* initially bare TiN(100), after 11.2 exchanges per nm² of N for 2 O, one impact of a neutral 25 eV Ar atom, incident along the normal, on a line that passes 1.72 Å from O 0.4 Å above the top and 1.61 Å from O 0.2 Å above the top, slab at 0 K, depths below the host's highest atom, negative above it: r²SCAN molecular dynamics (remark: one trajectory, not a mean) distance of the incident particle from the nearest target atom 40 fs into the simulation 2.19 Å, distance of the incident particle from the nearest target atom 53.8 fs into the simulation 2.24 Å, distance of the incident particle from the nearest target atom 72.6 fs into the simulation 2.23 Å, distance of the incident particle from the nearest target atom 97.9 fs into the simulation 2.39 Å, distance of the incident particle from the nearest target atom 134.8 fs into the simulation 3.18 Å, distance of the incident particle from the nearest target atom 151.6 fs into the simulation 3.55 Å